According to r²SCAN, C15 Laves phase CeIr2 has a mean net atomic charge of Ce from Bader analysis of 1.47 e and a mean net atomic charge of Ir from Bader analysis of -0.74 e. At the r2SCAN+rVV10 shifted to the HSE06 gap level, Am2AtBr3 (P63mc) shows a no(589 nm) of 2.94 and a refractive index n in the crystallographic c direction at λ = 589 nm of 2.19. At the r2SCAN+rVV10 level, C12H17N3O2 (P-1) shows a hole mass mh at 5 degrees from [1−1−1] of 7.7 m_e and a hole mass mh at 14 degrees from [111] of 18 m_e. According to r²SCAN, Sc3Ge2 (R-3) has a distance between the nearest scandium and germanium atoms of 2.70 Å. At the r²SCAN level, Bi5Cu4S10 (C2/m) shows a ⟨V_Bader⟩(Bi) of 23.0 Å³, a ⟨V_Bader⟩(Cu) of 13.1 Å³ and a ⟨V_Bader⟩(S) of 25.1 Å³. At the r²SCAN level, LaAuGa (C2/m) shows a theoretical electronic band gap Eg with SOC included of 0.00 eV. According to r2SCAN+SOC, BiAlO3 (P21/c) has a spin splitting of the valence band of 0.00 meV, a coefficient α of the SOC-induced valence-band spin splitting of 0.00 eV Å, a conduction-band spin splitting of 0.00 meV and a conduction-band spin-splitting coefficient α of 0.00 eV Å. At the r²SCAN level, Ca2PtSi3 (P6/mmm) shows a plasma frequency of 3.18 eV, an RMS Fermi velocity of 5.46 ×10⁵ m/s, a λ × ρ0 of 27.9 ×10⁻¹⁶ Ω m², a min. plasma freq. of 2.86 eV, a maximum Drude plasma frequency of 3.74 eV and a ρλ product along the best axis of 18.8 ×10⁻¹⁶ Ω m².